Task: estimate the LAK with a full core hole on r2SCAN geometries result for an O atom (neighbours Ga at 1.92 Å (which has 6 O), In at 2.03 Å (4 O), In at 2.20 Å (6 O); 3.03 Å from the defect) at an O vacancy (charge 0; the missing O was bonded to 1 In and 2 Ga; nearest metals In at 1.3 Å, Ga at 1.6 Å, In at 3.5 Å, Ga at 3.5 Å and Ga at 3.5 Å) in amorphous In-Ga oxide (In:Ga = 1:1) (remark: such values missed their lab check; a learned potential made the glass; includes a lasting rearrangement of the glass).
Answer: O K-edge XANES onset shift (same atom, with defect minus without) -1.28 eV and change in oxygen K-edge X-ray absorption centroid energy from that of the same atom without the defect 0.08 eV

Q: What does r2SCAN with a full core hole give for an O atom (of a hydroxyl; neighbours Zn at 1.97 Å (which has 5 O), Zn at 2.07 Å (5 O), Zn at 2.09 Å (5 O); H at 0.970 Å; 0.97 Å from the defect) at interstitial H (charge +1; as a hydroxyl; nearest metals Zn at 2.4 Å, Zn at 2.4 Å, Zn at 2.5 Å, Zn at 2.7 Å and In at 2.7 Å) in amorphous multicomponent oxide with In, Ga and Zn cations in a mole ratio of 1:1:4 (remark: such values missed their lab check; a learned potential made the glass)?
A: The O K-edge XANES onset shift (same atom, with defect minus without) is 1.75 eV and the change in oxygen K-edge X-ray absorption centroid energy from that of the same atom without the defect is 0.70 eV.

Q: What does LAK with a full core hole on r2SCAN geometries give for an O atom (of a hydroxyl; neighbours Zn at 2.07 Å (which has 5 O), In at 2.23 Å (6 O), In at 2.30 Å (6 O); H at 0.986 Å; 0.99 Å from the defect) at interstitial H (charge +1; as a hydroxyl; nearest metals In at 2.3 Å, Zn at 2.5 Å, In at 2.6 Å, Zn at 3.0 Å and In at 3.1 Å) in amorphous multicomponent oxide with In, Ga and Zn cations in a mole ratio of 2:1:3 (remark: such values missed their lab check; a learned potential made the glass)?
A: The O K-edge XANES onset shift (same atom, with defect minus without) is 2.07 eV and the change in oxygen K-edge X-ray absorption centroid energy from that of the same atom without the defect is 1.14 eV.

Task: estimate the r2SCAN with half a core hole result for an O atom (of a hydroxyl; neighbours Ga at 1.86 Å (which has 5 O), In at 2.24 Å (6 O); H at 0.996 Å; 1.0 Å from the defect) at interstitial H (charge +1; as a hydroxyl; nearest metals Ga at 2.4 Å, In at 2.6 Å, In at 2.8 Å, In at 2.9 Å and Zn at 3.2 Å) in amorphous multicomponent oxide with In, Ga and Zn cations in a mole ratio of 10:1:1 (remark: such values missed their lab check; a learned potential made the glass; includes a lasting rearrangement of the glass).
Answer: O K-edge XANES onset shift (same atom, with defect minus without) 2.52 eV and change in oxygen K-edge X-ray absorption centroid energy from that of the same atom without the defect 1.45 eV

Task: estimate the r2SCAN with half a core hole result for an O atom (of a hydroxyl; neighbours Ga at 2.03 Å (which has 5 O), In at 2.26 Å (6 O), Zn at 2.38 Å (5 O); H at 0.968 Å; 0.97 Å from the defect) at interstitial H (charge +1; as a hydroxyl; nearest metals Ga at 2.5 Å, Zn at 2.7 Å, Zn at 2.7 Å, In at 2.8 Å and Zn at 2.8 Å) in amorphous InGaZnO4 (cooled at 3 K/ps) (remark: such values missed their lab check; a learned potential made the glass).
Answer: O K-edge XANES onset shift (same atom, with defect minus without) 1.75 eV and change in oxygen K-edge X-ray absorption centroid energy from that of the same atom without the defect 0.91 eV

Task: estimate the r2SCAN with half a core hole result for an O atom (neighbours Ga at 1.86 Å (which has 4 O), Zn at 2.01 Å (4 O), Zn at 2.01 Å (4 O), Zn at 2.18 Å (4 O); 2.73 Å from the defect) at an O vacancy (charge +2; the missing O was bonded to 4 Zn; nearest metals Zn at 2.1 Å, Zn at 2.4 Å, Zn at 2.5 Å, Zn at 2.9 Å and Ga at 3.0 Å) in amorphous gallium-zinc oxide (1:2 Ga:Zn) (remark: such values missed their lab check; a learned potential made the glass; includes a lasting rearrangement of the glass).
Answer: O K-edge XANES onset shift (same atom, with defect minus without) -0.69 eV and change in oxygen K-edge X-ray absorption centroid energy from that of the same atom without the defect -0.15 eV

Q: What does r2SCAN with a full core hole give for an O atom (of a hydroxyl; neighbours In at 2.11 Å (which has 6 O), Zn at 2.13 Å (5 O); H at 1.008 Å; 1.01 Å from the defect) at interstitial H (charge +1; as a hydroxyl; nearest metals In at 2.5 Å, In at 2.6 Å, Zn at 2.6 Å, In at 2.7 Å and Zn at 2.7 Å) in amorphous In-Ga-Zn oxide (In:Ga:Zn = 5:1:3) (remark: such values missed their lab check; a learned potential made the glass)?
A: The O K-edge XANES onset shift (same atom, with defect minus without) is 1.75 eV and the change in oxygen K-edge X-ray absorption centroid energy from that of the same atom without the defect is 1.46 eV.

Task: estimate the r2SCAN with a full core hole result for an O atom (neighbours Ga at 1.85 Å (which has 4 O), Ga at 1.90 Å (5 O), In at 2.12 Å (6 O); 3.77 Å from the defect) at an O vacancy (charge +2; the missing O was bonded to 2 Ga and 1 Zn; nearest metals Zn at 2.0 Å, Ga at 2.4 Å, Ga at 3.0 Å, Zn at 3.5 Å and In at 3.6 Å) in amorphous multicomponent oxide with In, Ga and Zn cations in a mole ratio of 1:4:1 (remark: such values missed their lab check; a learned potential made the glass).
Answer: O K-edge XANES onset shift (same atom, with defect minus without) -0.70 eV and change in oxygen K-edge X-ray absorption centroid energy from that of the same atom without the defect 0.98 eV